Simulation summary

MoO₂₄P₆Ta₃ (space group R3) / r2SCAN+U / energy offset ΔE to the next same-spin valence band: 0.00 eV / separation of the valence-band edges of the two spin channels: 1.86 eV
C₈H₁₂Br₄CuN₆ (space group P2₁/c) / r2SCAN+rVV10 / energy offset ΔE to the next same-spin valence band: 0.00 eV
sodium strontium neptunium bromide NaSrNpBr₆ (space group P-31c) / r2SCAN+rVV10 / energy offset ΔE to the next same-spin valence band: 0.00 eV / separation of the valence-band edges of the two spin channels: 1.99 eV
zinc iron tantalum oxide Zn₂FeTaO₆ (space group P2₁/m) / r2SCAN+U / energy offset ΔE to the next same-spin valence band: 0.00 eV